Computed values

compound; symmetry; system; lab value; theory; remark; result
Cr₂PdB₂; Immm, no. 71; -; -; r2SCAN; "not the ground state; doubtful"; electronic DOS in a window of about ±0.2 eV centered on the Fermi energy 0.602 states/eV per atom
SbS₂; C2/m, no. 12; -1.5% (001) biaxial strain; -; rev-vdW-DF2; -; average volume per atom 23.2 Å^3/atom
MgS; P63mc; started as P63mc; MgS (Fm-3m): formation enthalpy -333 kJ/mol; r²SCAN-L; -; enthalpy of formation -1.60 eV atom⁻¹
LiLa₂FeO₆; R3̄, no. 148; -3% (112̄0) biaxial strain; -; PBEsol+DMFT; not the ground state; "largest long-lived d-shell local moment in the paramagnetic state 2.793 Bohr magnetons; max. instantaneous d moment 3.065 Bohr magnetons"
Pt₂Al₃; P3̄m1, no. 164; +2.4% uniaxial deformation along [0001]; -; PET-OMat-S (machine-learned potential); -; average volume per atom 16.5 Å^3/atom
Al₅PSb₄; R3m, no. 160; +1.5% (0001) biaxial strain; -; LDA; doubtful: the gap is so narrow that the bands may be inverted; reciprocal of the direction-averaged inverse hole effective mass 0.184 m_0
Mg2C; Fm-3m; -; -; M06-HF; -; theoretical E_g 5.29 eV
Ag₃P₁₁; Cm, no. 8; -; -; HSE06; -; theoretical E_g 1.50 eV
VHf2NbO8; Cmm2; -; -; PET-OMat-S (machine-learned potential); -; average volume per atom 12.2 Å^3/atom
AgCu₂Sn₄; C2/m, no. 12; -; -; PBEsol; -; average volume per atom 20.6 Å^3/atom
C₇H₆ClNO₂; P1̄, no. 2; under an applied pressure of 4.5 GPa; -; LDA; -; average electron effective mass 4.10 m_0
Zr₃S; P6₃22, no. 182; -; -; r2SCAN; -; average volume per atom 21.8 Å^3/atom